First-principles data

Task: estimate the r2SCAN+rVV10 result for a free-standing (110) film of 8 cation layers cut from monoclinic (P21/c) HfO2 (with 2 H2O taken up on each face per 38 Å² cell) (remark: not checked against measurements).
Answer: mean cation–H2O bond distance for 1-fold coordinated H2O at the surface 2.23 Å and average Bader charge on surface H2O species coordinated to 1 metal atom 0.02 e